rubidium silver yttrium bromide RbAgYBr5 (space group C2/c)
functional: r2SCAN+rVV10
average QTAIM atomic volume of Rb: 29.6 Å^3
average QTAIM atomic volume of Ag: 25.1 Å^3
average QTAIM atomic volume of Y: 14.8 Å^3
average QTAIM atomic volume of Br: 40.6 Å^3

thallium copper hafnium selenide TlCuHfSe3 (space group Cmcm)
functional: r2SCAN
average QTAIM atomic volume of Tl: 29.0 Å^3
average QTAIM atomic volume of Cu: 13.4 Å^3
average QTAIM atomic volume of Hf: 13.3 Å^3
average QTAIM atomic volume of Se: 29.2 Å^3

barium tin tantalum oxide Ba2SnTaO6 (space group I4/m)
functional: r2SCAN
average QTAIM atomic volume of Ba: 22.6 Å^3
average QTAIM atomic volume of Sn: 13.1 Å^3
average QTAIM atomic volume of Ta: 9.0 Å^3
average QTAIM atomic volume of O: 13.7 Å^3

Pd2Pt8Cu intermetallic (space group C2/m)
functional: r2SCAN
average QTAIM atomic volume of Pd: 13.5 Å^3
average QTAIM atomic volume of Pt: 16.8 Å^3
average QTAIM atomic volume of Cu: 11.1 Å^3

Ca2Cu4Zn3Al (space group P-4m2)
functional: r2SCAN
average QTAIM atomic volume of Ca: 13.9 Å^3
average QTAIM atomic volume of Cu: 19.6 Å^3
average QTAIM atomic volume of Zn: 18.1 Å^3
average QTAIM atomic volume of Al: 12.7 Å^3

C11H14N2O3Pt (space group P-1)
functional: r2SCAN+rVV10
average QTAIM atomic volume of N: 11.2 Å^3
average QTAIM atomic volume of H: 6.2 Å^3
average QTAIM atomic volume of Pt: 22.2 Å^3
average QTAIM atomic volume of C: 9.3 Å^3
average QTAIM atomic volume of O: 16.6 Å^3

Rh2Pt8Sn intermetallic (space group C2/m)
functional: r2SCAN
average QTAIM atomic volume of Rh: 13.7 Å^3
average QTAIM atomic volume of Pt: 16.2 Å^3
average QTAIM atomic volume of Sn: 13.0 Å^3

NaMnBi (space group P4/nmm)
functional: r2SCAN+rVV10
average QTAIM atomic volume of Na: 10.6 Å^3
average QTAIM atomic volume of Mn: 17.5 Å^3
average QTAIM atomic volume of Bi: 49.0 Å^3